Pca2₁ Hf0.5Zr0.5O2 with 6.25% Pr on cation sites, compensated by vacancies on 1.56% of O sites (fully relaxed Hf15Zr15Pr2O63 supercell, one special quasi-random structure) was studied in r²SCAN (remark: not checked against measurements), where its cell length a equals 5.294 Å, its unit-cell parameter b equals 5.076 Å and its c lattice parameter equals 5.118 Å.
Within DFT-LDA, Ruddlesden–Popper Sr5Ti4O13 doped with 2 Al on the Ti site plus 1 O vacancy, per 2 formula units (most stable configuration found, zero-stress relaxation, SG C2, axes a ≤ b as in the ideal Ruddlesden-Popper cell) (remark: not checked against measurements) is found to have an a-axis length of 3.809 Å, a b lattice parameter of 3.809 Å, a unit cell parameter c of 35.539 Å, a volume per f.u. of 257.83 Å³ and a ⟨B–X–B⟩ angle (B = octahedral cation, X = bridging anion) of 171.0 °.
Within r²SCAN+rVV10, rs-ZnS with 16.7 cation% Mg (fully relaxed Zn40Mg8S48 supercell, one special quasi-random structure) (remark: not checked against measurements) is found to have a cell length a of 5.077 Å.
Within DFT-LDA, Ba-substituted rocksalt CaO (4 Ba_Ca per 16-f.u. cell) (single quasirandom supercell with P1 symmetry at zero stress, pseudocubic axes a, b, c from shortest to longest) (remark: not checked against measurements) is found to have an a-axis length of 4.852 Å, a b lattice parameter of 4.917 Å, a unit cell parameter c of 4.973 Å, a volume per f.u. of 29.65 Å³ and a maximum deviation from 90° of the angles between lattice vectors of 1.0 °.
Within DFT-LDA, the 8-formula-unit SrZrO3 perovskite supercell with 4 Sn substituted for Zr (single SQS, zero stress, space group P-1, pseudocubic axes a ≤ b ≤ c) (remark: not checked against measurements) is found to have an a-axis length of 4.024 Å, a b lattice parameter of 4.034 Å, a unit cell parameter c of 4.035 Å, a volume per f.u. of 65.50 Å³, a ⟨B–X–B⟩ angle (B = octahedral cation, X = bridging anion) of 155.6 ° and a maximum deviation from 90° of the angles between lattice vectors of 0.4 °.
layered hexagonal (held flat) GaN with Be on 12.5% of the cation sites and Ge on 12.5% of the cation sites (stress-free, one quasi-random Ga36Be6Ge6N48 cell) was studied in GGA-PBEsol (remark: not checked against measurements), where its cell length a equals 3.236 Å and its c lattice parameter equals 4.770 Å.
Al0.75Sc0.25N, layered hexagonal, buckling suppressed by constraint, Zr dopant on 6.25% and compensating V_cation on 2.08% of cation sites (+1% biaxial strain relative to the wurtzite phase's (0001) plane, one Al32Sc12Zr3N48 SQS cell) was studied in DFT-LDA (remark: not checked against measurements), where its cell length a equals 3.293 Å and its c lattice parameter equals 4.385 Å.
Na/Y co-doped zinc-blende ZnO (4.17% Na and 4.17% Y, as fractions of cation sites) (fully relaxed Zn44Na2Y2O48 supercell, one special quasi-random structure) was studied in r²SCAN+rVV10 (remark: not checked against measurements), where its cell length a equals 4.581 Å.
Within GGA-PBEsol, an anatase-based superlattice with TiO2 and HfO2 layers parallel to the (100) plane (3/1 period, free-standing, P21/m, a, b, c of the ideal anatase parent cell) (remark: not checked against measurements) is found to have an a-axis length of 3.807 Å, a b lattice parameter of 3.834 Å, a unit cell parameter c of 9.857 Å, a volume per f.u. of 35.96 Å³ and a maximum deviation from 90° of the angles between lattice vectors of 0.6 °.
Within DFT-LDA, AlN:Mg,Ti (16.7 and 16.7 cat%, respectively), layered hexagonal structure with the layers fixed flat (+3% biaxial strain relative to the wurtzite phase's (0001) plane, one Al32Mg8Ti8N48 SQS cell) (remark: not checked against measurements) is found to have a cell length a of 3.263 Å and a c lattice parameter of 4.231 Å.
Pca2₁ ZrO2 with 6.25% Na on cation sites, compensated by vacancies on 4.69% of O sites (fully relaxed Zr30Na2O61 supercell, one special quasi-random structure) was studied in r²SCAN+rVV10 (remark: not checked against measurements), where its cell length a equals 5.246 Å, its unit-cell parameter b equals 5.069 Å and its c lattice parameter equals 5.133 Å.
zincblende AlN containing substitutional Si (8.33 at.%, cation basis) and C (8.33 at.%, anion basis) (fully relaxed Al44Si4C4N44 supercell, one special quasi-random structure) was studied in DFT-LDA (remark: not checked against measurements), where its cell length a equals 4.343 Å.
Within DFT-LDA, the 8-formula-unit SrZrO3 perovskite supercell with 1 Ge substituted for Zr (P-1 phase, no external stress, a ≤ b ≤ c in pseudocubic notation) (remark: not checked against measurements) is found to have an a-axis length of 4.018 Å, a b lattice parameter of 4.021 Å, a unit cell parameter c of 4.025 Å, a volume per f.u. of 65.03 Å³, a ⟨B–X–B⟩ angle (B = octahedral cation, X = bridging anion) of 157.0 ° and a maximum deviation from 90° of the angles between lattice vectors of 0.2 °.
layered hexagonal (held flat) Al0.67Sc0.33N with Y on 16.7% of the cation sites (clamped to the wurtzite phase's (0001) plane at +1% biaxial strain, one quasi-random Al24Sc16Y8N48 cell) was studied in r²SCAN (remark: not checked against measurements), where its cell length a equals 3.438 Å and its c lattice parameter equals 4.618 Å.
Within r²SCAN+rVV10, perovskite BaTiO3 with 1 La for Ba and 1 Li for Ba in 8 formula units (lowest arrangement found, stress-free, space group P4mm, pseudocubic axes a ≤ b ≤ c) (remark: not checked against measurements) is found to have an a-axis length of 3.937 Å, a b lattice parameter of 3.937 Å, a unit cell parameter c of 4.053 Å, a volume per f.u. of 62.82 Å³ and a ⟨B–X–B⟩ angle (B = octahedral cation, X = bridging anion) of 171.4 °.
Within HSE, polar orthorhombic (Pca21) Hf0.5Zr0.5O2 with Ba on 6.25% of the cation sites and Nb on 12.5% of the cation sites (stress-free, one quasi-random Hf13Zr13Nb4Ba2O64 cell) (remark: not checked against measurements) is found to have a cell length a of 5.309 Å, a unit-cell parameter b of 5.086 Å and a c lattice parameter of 5.102 Å.